Computed values

When KIn2GaBr4 [P2/m] is calculated with r2SCAN+rVV10, the electron mass (along b) is 0.24 m_e, the electron mass (along [101]) is 0.29 m_e and the electron mass (along [10−1]) is 0.88 m_e.
We ran r2SCAN+rVV10 on Na2Pb3PaSe6 [C2/m] and found that its electron mass (at 6° from [10−1]) is 1.2 m_e, its electron mass (at 6° from [101]) is 3.8 m_e and its electron mass (along b) is 12 m_e.